r²SCAN molecular dynamics run on reconstructed amorphous SiO₂ surface with free OH, with 5.5 HF/nm² added, recoil ejection of HF from the surface, 1.144 eV recoil of HF as a whole along the outward surface normal, no covalent bonds to the surface, F 2.78 Å below the highest atom, 1.45 nm² cell, 0 K, single trajectory (remark: may be off, as the trajectory didn't conserve energy well; a learned potential made the glass) finished: restoring force on HF at 16.3 fs = 0.25 eV/Å, restoring force on HF at 32.8 fs = 0.18 eV/Å, restoring force on HF at 49.3 fs = 0.26 eV/Å, restoring force on HF at 68.8 fs = 0.20 eV/Å, restoring force on HF at 88.3 fs = 0.20 eV/Å, restoring force on HF at 109.3 fs = 0.27 eV/Å